Formula & Space group & Theory & Remark & Magnetization M [Bohr magnetons per atom] \\
\hline
CdI2-type SiS2 & P-3m1 & optB86b-vdW & - & 0.00 \\
NaHfTa6Bi & P4/nmm & r²SCAN & - & 0.00 \\
MnP-type palladium monosilicide & Pnma & r²SCAN & - & 0.00 \\
Ta$_4$ScC$_5$ & I4/m & r²SCAN & - & 0.00 \\
Al$_{19}$Ti$_3$Zr$_2$Sc$_4$ & P4/mmm & BEEF-vdW & the magnetic order is undecided & 0.02 \\
CsKCu2TeS & Pmmn & r²SCAN & - & 0.00 \\
TaAcO$_4$ & P2/c & r²SCAN & - & 0.00 \\
Cd$_5$Ag$_4$Cs & P4/nmm & r2SCAN+rVV10 & - & 0.00 \\
AuBa$_2$I$_3$ & P2$_1$/m & r2SCANh & - & 0.00 \\
Zn$_2$Ac$_2$O$_5$ & Pnma & r2SCAN+U & - & 0.00 \\
AuNbTaN & Cmcm & r²SCAN & - & 0.00 \\
WKO$_3$F & P2$_1$/m & r²SCAN & - & 0.00 \\
SrSiBH & P3m1 & r²SCAN & - & 0.00 \\
MoV$_2$TiO$_{10}$ & Pc & r2SCAN+rVV10 & - & 0.00 \\
ordered YbZr$_{0.75}$Ti$_{0.25}$O$_3$ & P$\bar{1}$ & r²SCAN & the magnetic order is undecided & 0.00 \\
Y2Pd & Pnma & PBEsol & - & 0.00 \\